MnFePtPd [Imm2, no. 44] by LDA -> net spin moment 0.00 μB per atom
Co7Pt [Fm-3m, no. 225], +1% (001) biaxial strain by PBEsol (remark: doubtful) -> ΔE vs. the undeformed cell 1.957 meV atom⁻¹